| formula | space group | case | experiment | theory | remark | result |
|---|---|---|---|---|---|---|
| InAl4Sb4As | Cm | - | - | PBEsol | - | mean electron mass 0.23 electron masses |
| Al3As2Sb | P3m1 | - | - | PBEsol | doubtful | mean electron mass 0.10 electron masses |
| orthorhombic MoTa₂NbC₄ | No. 47 | - | - | HSE06 | doubtful: it includes the strain energy of another functional's geometry | energy of formation -0.50 eV per atom |
| chalcopyrite CuGaTe₂ | - | - | band gap 1.23 eV (chalcopyrite) | r²SCAN | - | calculated band gap 0.72 eV |
| cubic YZrCu₂ | No. 225 | - | - | HSE06 | doubtful | bulk modulus 86 GPa |
| CdHe2TiF6 | Fm-3m | - | - | PBEsol | doubtful | mean electron mass 7.82 electron masses |
| orthorhombic PdP₂O₆ | No. 53 | +3% uniaxial strain along [100], other dimensions held | - | r²SCAN | - | lowest optical phonon at the zone centre (negative if imaginary) 52.77 cm⁻¹ |
| monoclinic TaNbGe₂Si₂ | No. 12 | - | - | AM05 | - | density of states within about 0.2 eV of the Fermi level 0.291 states/eV per atom |
| hexagonal Zr₄GaGeC₂ | No. 187 | on the lattice of Zr4GaSnC2 | - | HSE06 | - | calculated band gap 0.00 eV |
| cubic ScCuNiSn | No. 216 | - | - | MS2 | - | density of states within about 0.2 eV of the Fermi level 0.400 states/eV per atom; mean Fermi velocity 4.574 10⁵ m/s |
| WRhPt | Imm2 | - | - | PBEsol | - | bulk modulus 320 GPa |
| monoclinic K₂Cd₂STe₂ | No. 12 | - | - | PBEsol | - | hole mass (harmonic mean over directions) 0.451 m_e; shear modulus (Hill average) 7.51 GPa; Young's modulus (Hill average) 19.92 GPa; Poisson's ratio (Hill average) 0.326; longitudinal speed of sound in a polycrystal 2.595 km/s; transverse speed of sound in a polycrystal 1.320 km/s |
| rhombohedral Cs₃TaSeTe₃ | No. 160 | - | - | PBEsol | - | elastic constant C44 4.88 GPa |
| orthorhombic Cd₃STe₂ | No. 44 | -2% biaxial strain in the (001) plane | - | HSE06 | - | calculated smallest direct gap 1.320 eV; energy relative to the unstrained cell 3.675 meV/atom; mean in-plane stress, positive in tension -0.943 GPa |
| trigonal CsGeAs | No. 156 | - | - | SCAN+rVV10 | - | energy of formation -0.33 eV per atom |
| rhombohedral Al₄BAs₅ | No. 160 | - | - | r²SCAN | - | hole mass (harmonic mean over directions) 0.214 m_e |
| cubic PtRuAl₂ | No. 225 | - | - | HSE06 | - | density of states within about 0.2 eV of the Fermi level 0.192 states/eV per atom; mean Fermi velocity 5.842 10⁵ m/s |
| monoclinic Sc₄AsSb₂Bi | No. 10 | -3.6% biaxial strain in the (001) plane | - | r²SCAN | - | volume 23.6 Å³ per atom |
| tetragonal Nb₂VCuAu | No. 107 | - | - | PBEsol | doubtful: it relaxed to a cell whose proportions differ from the given one's by over 8% | calculated band gap 0.00 eV |
| chalcopyrite AuInTe₂ | - | - | - | N12 | - | volume 33.0 Å³ per atom |
| orthorhombic Nb₂Pd₃ | No. 71 | +3% uniaxial strain along [010] | - | r²SCAN | - | volume 16.0 Å³ per atom |
| cubic Ta₂CrRu | No. 225 | - | - | r²SCAN | - | elastic constant C44 84.03 GPa; Poisson's ratio (Hill average) 0.311; longitudinal speed of sound in a polycrystal 5.393 km/s; transverse speed of sound in a polycrystal 2.824 km/s; elastic Debye temperature 379.8 K |
| monoclinic Ga₄BAs₃Sb₂ | No. 8 | - | - | HSE06 | - | volume 22.9 Å³ per atom |
| MgHfZn2 | Fm-3m | - | - | HSE06 | - | density of states within about 0.2 eV of the Fermi level 0.250 states/eV per atom; mean Fermi velocity 7.048 10⁵ m/s; shear modulus (Hill average) 51.99 GPa; Young's modulus (Hill average) 129.8 GPa; elastic constant C11 131.5 GPa; elastic constant C12 63.21 GPa |